## La2AlGe2 (C2/c)
r²SCAN results
mean net atomic charge of La from Bader analysis: 1.31 e
mean net atomic charge of Al from Bader analysis: 0.51 e
mean net atomic charge of Ge from Bader analysis: -1.56 e

## Cr2VO5 (I41/amd)
r²SCAN+U results
valence band effective density of states Nv at 300 K: 1.4e+19 per cm³
energy separation to the next valence band of the same spin: 0.98 eV
energy distance to the opposite-spin VBM: 2.62 eV

## RaAg2SiS4 (I222)
r²SCAN shifted to the HSE06 gap results
refractive index n along [100] at λ = 589 nm: 2.47
b-axis refractive index at 589 nm: 2.46
refractive index at 589 nm for light polarized along c: 2.36

## Ba5Ca7 (Pmm2)
r²SCAN results
number of electrons outside the atoms per formula unit: 0.30

## TaMo3 (P21/m)
r²SCAN results
calculated band gap including spin-orbit coupling: 0.00 eV

## C12H16Cl2CuN4O4 (P21/c)
r²SCAN+rVV10 results
dNN(H–O): 0.97 Å
dNN(N–H): 1.02 Å
dNN(H–C): 1.08 Å
dNN(C–O): 1.26 Å
dNN(N–C): 1.32 Å
dNN(N–Cu): 1.94 Å

## K5Pb2S5 (C2/m)
r²SCAN+rVV10 results
ε″ (interband, 0.5 eV): 0.00
ε″ (interband, 0.75 eV): 0.02
ε″ (interband, 1 eV): 4.3
ε″ (interband, 1.25 eV): 8.8
ε″ (interband, 1.5 eV): 0.68
ε″ (interband, 2 eV): 2.2

## cubic potassium bismuthide (Fm-3m)
r²SCAN+SOC results
split-off energy Δso: 1.45 eV
spin splitting ΔEVB: 0.00 meV
coefficient α of the SOC-induced valence-band spin splitting: 0.00 eV Å
spin-orbit-induced spin splitting in the conduction band: 0.00 meV
spin-splitting coefficient α for conduction electrons: 0.00 eV Å

## Pb2PdBr6 (P21/c)
r²SCAN+rVV10 results
6s orbital population per Pb atom (occupied states): 2.0
lead 6s band centre (filled states only, valence band top at zero): -7.00 eV
6p orbital population per Pb atom (occupied states): 1.4
4d orbital population per Pd atom (occupied states): 8.9
palladium 4d band centre (filled states only, valence band top at zero): -1.93 eV
4p orbital population per Br atom (occupied states): 5.3

## Mg(BF4)3 (P63/m)
HSE06 results
calculated band gap Eg: 0.00 eV

## Mg8In2Bi (C2/m)
r²SCAN results
formation energy: -0.09 eV/atom

## Ni15Sb4As (P4/mmm)
r²SCAN results
Js: 0.085 T
spin polarization ratio at the Fermi level: 18 %

## Nb4Pt5Sn5 (I-4)
r²SCAN shifted to the HSE06 gap results
n(E ⊥ c) at 589 nm: 6.15
refractive index at 589 nm for light polarized along c: 6.07

## In2Nb3Cl9 (C2/m)
r²SCAN results
5s orbital population per In atom (occupied states): 1.9
indium 5s band centre (filled states only, valence band top at zero): -3.18 eV
5p orbital population per In atom (occupied states): 0.7
4d orbital population per Nb atom (occupied states): 3.8
niobium 4d band centre (filled states only, valence band top at zero): -3.18 eV
3p orbital population per Cl atom (occupied states): 5.3

## Ta3NbW (C2/m)
r²SCAN results
optical reflectivity R at 450 nm: 49 %
optical reflectivity R at 550 nm: 49 %
optical reflectivity R at 633 nm: 49 %
optical reflectivity R at 650 nm: 50 %

## GdErAg2S4 (Cmm2)
r²SCAN results
remark: 4f levels left out
energy above the convex hull: 1 meV atom⁻¹
mass per unit volume: 6.34 g cm⁻³
total magnetic moment without the Er 4f contribution: 0.00 μB per formula unit

## BaSc2(P2O7)2 (P-1)
r²SCAN results
single-crystal elastic constant C44: 31.0 GPa
single-crystal elastic constant C55: 27.1 GPa
single-crystal elastic constant C66: 40.0 GPa
single-crystal elastic constant C14: -0.3 GPa
single-crystal elastic constant C15: 8.0 GPa
single-crystal elastic constant C16: 9.3 GPa

## Rb2GaAs2 (P21/c)
r²SCAN+rVV10 results
electron effective mass me* at 3° from c: 0.54 m_0
electron effective mass at 3° from the normal to the bc plane: 0.84 m_0
me*[010]: 1.3 m_0

## Pa2SCl8 (C2/m)
r²SCAN+rVV10 results
calculated band gap Eg: 1.83 eV

## C28H12F4N4O2S2 (P-1)
r²SCAN+rVV10 results
DOS effective mass md* of the conduction band: 5.0 m_0
NC (300 K): 2.8e+20 per cm³
E_CB2 − E_CB1: 2.35 eV
valence-band hole effective mass: 4.4 m_0
DOS effective mass m*_DOS (holes): 4.0 m_0
valence band effective density of states Nv at 300 K: 2e+20 per cm³

## Rb2KPaSe4 (P2/m)
r²SCAN+rVV10 results
calculated smallest direct gap: 1.49 eV
calculated band gap including spin-orbit coupling: 1.12 eV

## Sr2Pd4GeP3 (P-4m2)
r²SCAN results
plasma frequency: 4.32 eV
root-mean-square Fermi velocity: 4.87 ×10⁵ m/s
ρλ: 13.9 ×10⁻¹⁶ Ω m²
smallest principal plasma frequency: 3.46 eV
Drude plasma energy (maximum over directions): 4.69 eV
ρ × λ (best axis): 11.9 ×10⁻¹⁶ Ω m²

## KCaCo2Cl8 (P-1)
r²SCAN+U+rVV10 results
formation energy: -1.51 eV/atom

## Sr2Pd6SnAs (R-3m)
r²SCAN results
width of the hyperbolic region: 0.00 eV
mean interband ε″ (800–2500 nm): 26